Simulation summary

When the (10-10) face of Sr2NH (space group R-3m, #166) (5.4 Å film) is calculated with sX-LDA, the IP is 2.58 eV.
When Cl substituting for Se (5-fold site) in RbSnSe2S (space group P-1) (1 in 12) is calculated with MS1, the computed largest energy gap near the Fermi level is 1.518 eV and the computed energy separation between the highest filled and lowest empty states is 0.000 eV.
We ran r²SCAN+D3(BJ) on a sheet of InS (space group R-3m) (1 layer) and found that its electron band mass is 0.25 m_0.
When La-site Zr in MgLaPd2Ga (space group I-4m2, #119) (1 in 5) is calculated with hybrid DFT (HSE06), the density of electronic states g(E) within roughly 0.4 eV on either side of the Fermi level is 0.452 states/eV per atom.